Simulation summary

| crystal | system | theory | remark | result |
|---|---|---|---|---|
| MFM capacitor at 0 V (ferroelectric: tetragonal P4mm PbTiO3 (001), both electrodes: Al (001)) | 16 cation planes thick, ending in TiO2 below and PbO above, fcc Al strained to fit the film, abrupt single-domain model, polarized away from the top interface | r2SCAN+rVV10 | not checked against measurements; an electrode reconstructed; carriers spilled into the film in r2SCAN+rVV10, so barriers and fields reflect a pinned band edge, not the interface | out-of-plane polarization in the film's middle as a share of the bulk's 76 % |
| orthorhombic Hf0.5Zr0.5O2(100) film on an amorphous SiO2 substrate | Si atom (bonded to 4 O at 1.59 to 1.80 Å; 2.7 Å from the defect's centre; 4.5 Å into the amorphous SiO2 from the interface) at an O vacancy (charge +2; 5.7 Å into the amorphous SiO2 from the interface) in a stack | r2SCAN ΔSCF on HSE06 geometries | atoms' shifts narrowly missed their lab check; one small model of the interface; the alloy is an ordered stand-in; includes a wider rearrangement of the stack; the frozen core made Si's shifts 12% too large in test molecules | core-level Si 2p binding-energy shift (relative to the same atom without the defect) 1.26 eV |
| Cd substituting for Ti at the (11-21)[1-100] symmetric tilt grain boundary in hcp Ti | 0 K tensile test normal to the grain boundary with no lateral cell relaxation, one Cd atom for every 0.25 nm² of boundary, 36-site bicrystal model measuring 5.1 Å in its narrowest direction with a boundary every 13 Å, original gauge length for strain taken as the clean bicrystal's length | r2SCAN | a lower structure of the boundary may exist; the cell's two boundaries interact; the boundary hardly binds this guest, so it's unlikely to reach this coverage; not fully relaxed | radius of the largest void, to the nearest nucleus (at 18% strain) 2.9 Å; largest lateral slip between neighbouring atoms (at 18% strain) 1.4 Å |
| a-InGaZnO4 (cooling rate 3 K/ps) | O atom (bonded to 3 In and 1 Ga; 3.29 Å from the defect) at an O vacancy (charge 0; the missing O was bonded to 1 In, 1 Ga and 1 Zn; nearest metals Zn at 1.5 Å, In at 1.6 Å, Ga at 2.6 Å, Ga at 3.3 Å and In at 3.7 Å) | r2SCAN | such values missed their lab check; a learned potential made the glass | quadrupole coupling C_Q of ¹⁷O 3.45 MHz; field-gradient asymmetry η 0.61 |